Ti$_4$Ni$_9$Ga$_3$ [Pm$\bar{3}$m] | GGA-PBE | formation energy: -0.48 eV per atom
vacancy-ordered double perovskite Cs2MoCl6 [Fm-3m] | r2SCAN+U | formation energy: -1.73 eV per atom [measured: formation enthalpy = -1512 kJ/mol (single crystal, 298 K)]
Ta$_4$W$_3$ [I4/mmm] | r²SCAN | formation energy: -0.09 eV per atom
CaIr$_2$Si$_2$ [I4/mmm] | r²SCAN | formation energy: -1.02 eV per atom
TaW$_2$ [C2/m] | GGA-PBE | formation energy: -0.11 eV per atom
Tl$_2$Ti$_4$O$_9$ [C2/m] | r²SCAN | formation energy: -2.83 eV per atom
LiPbLuO$_4$ [Imma] | r²SCAN | formation energy: -2.18 eV per atom
La$_4$Pd$_3$Sb$_8$ [P$\bar{4}$2m] | GGA-PBE | formation energy: -0.88 eV per atom
Mg$_2$Au$_5$ [C2/m] | r²SCAN | formation energy: -0.44 eV per atom
LaNbSi [P4/nmm] | r²SCAN | formation energy: -0.61 eV per atom
Lu$_2$Co$_7$ [R$\bar{3}$m] | r²SCAN | formation energy: -0.14 eV per atom
CuGaBr$_4$ [I$\bar{4}$] | r²SCAN | formation energy: -0.78 eV per atom
KDy2NiO5 [P21/c] | r2SCAN+U | formation energy: -2.74 eV per atom
NbMnAs [P-62m] | GGA-PBE | formation energy: -0.43 eV per atom
Fe$_6$Ni$_2$C [Fm$\bar{3}$m] | r²SCAN | formation energy: 0.12 eV per atom
fcc Ca [Fm-3m] | r²SCAN | formation energy: 0.00 eV per atom